Q: What does DFT (PBEsol) give for tetragonal CaTiIr2 (space group P4/mmm, No. 123)?
A: The phonon-limited resistivity at 300 K is 5.3 μΩ cm.

Q: What does rVV10 give for hexagonal TiTe2 (space group P63mc, No. 186)?
A: The lowest optical phonon at the zone centre (negative if imaginary) is 20.23 cm⁻¹.

Task: estimate the r2SCAN meta-GGA result for monoclinic Sr2ZnO2Cl2 (space group C2/m, No. 12) (remark: without LO-TO splitting).
Answer: highest zone-center phonon frequency 719 cm-1

Task: estimate the DFT (PBEsol) result for B3GaAs4 (space group P3m1).
Answer: lowest optical phonon at the zone centre (negative if imaginary) 62.71 cm⁻¹